{"compound": "Ca3In2O6", "space_group": "Pmc21", "method": "an independent-particle absorption spectrum (r²SCAN, shifted to HSE06's gap)", "photovoltaic efficiency limit for an absorber thickness of 50 nm [%]": 0.0, "calculated offset of the absorption edge above Eg [eV]": 0.29}
{"compound": "chalcopyrite magnesium silicon arsenide", "space_group": "I-42d", "method": "an independent-particle absorption spectrum (r²SCAN, shifted to HSE06's gap)", "photovoltaic efficiency limit for an absorber thickness of 50 nm [%]": 3.9, "calculated offset of the absorption edge above Eg [eV]": 0.75}
{"compound": "MgTiN2", "space_group": "R-3m", "method": "an independent-particle absorption spectrum (r²SCAN, shifted to HSE06's gap)", "photovoltaic efficiency limit for an absorber thickness of 50 nm [%]": 3.1, "calculated offset of the absorption edge above Eg [eV]": 1.28}